[PBEsol] titanium orthosilicate in #47: directional harmonic mean hole mass ⟨1/mh*⟩⁻¹ = 1.973 m₀
[r²SCAN+SOC] BaSbAs in #11, La atom occupying a Ba lattice site, site fraction 1/8: density of states within about 0.4 eV of the Fermi energy = 0.272 states/eV per atom
[HSE06] α-plumbic oxide, (010)-oriented surface, 5.9 Å thin film (remark: doubtful: it includes the strain energy of another functional's geometry): E_surf = 0.93 J m-2
[r²SCAN+D4] MgAgCu2 in #119, (100)-oriented surface, 5.8 Å thin film: density of states within about 0.2 eV of the Fermi energy = 0.345 states/eV per atom
[vdW-DF-cx] Tl2MnSiSe4 in #121, (100)-oriented surface, 7.9 Å thin film (remark: not the ground state): largest local magnetic moment (spin contribution) = 4.428 Bohr magnetons
[r²SCAN+rVV10] hafnium tritelluride in #11, Ta atom occupying a Hf lattice site, site fraction 1/8: density of states within about 0.4 eV of the Fermi energy = 0.258 states/eV per atom
[PBEsol] Ba4Mg5La in #123, (110)-oriented surface, 8.9 Å thin film: E_surf = 0.53 J m-2
[HSE06+D3] HgHI in #1: atomic volume = 30.7 Å^3/atom
[WC] Sc2IrCu in #123: density of states within about 0.4 eV of the Fermi energy = 0.619 states/eV per atom
[r2SCAN] ZrHgS2 in #15, (100)-oriented surface, 12.4 Å thin film (remark: doubtful): E_surf = 0.40 J m-2
[HISS] Ti4Nb4Rh in I4/mmm, (100) surface, 9.6 Å film: work function φ = 3.29 eV
[HSE06] Mn8CN in #225: computed band gap Eg = 0.00 eV
[HSE06] MgNi2IrO6 in R3, neutral Ni-on-Ir antisite, 40-atom cell (remark: doubtful): computed E_gap (HOMO-LUMO) = 0.134 eV, M_tot per cell = 5 Bohr magnetons, largest local magnetic moment (spin contribution) = 1.589 Bohr magnetons
[r2SCAN] Zr3In2Al in #123, Tl atom occupying an Al lattice site, site fraction 1/4: a = 3.115 angstrom, cell parameter along the c axis = 13.18 angstrom, ⟨d⟩ from the doped site to its 12 NNs = 3.064 angstrom, relative variation of the volume per atom = 1.336 %
[r2SCAN] Zr2Ti5NiSi8 in #6, neutral Ti on the Si site (site 8 of 8), vs. pure elements, 32 atoms/cell: formation enthalpy = 2.62 eV
[r2SCAN] CaRuFeSi2 in #119, neutral Si vacancy, 25-atom supercell: spin polarization around the Fermi energy = -22.08 %, M_tot per cell = 8.625 Bohr magnetons, largest local magnetic moment (spin contribution) = 2.655 Bohr magnetons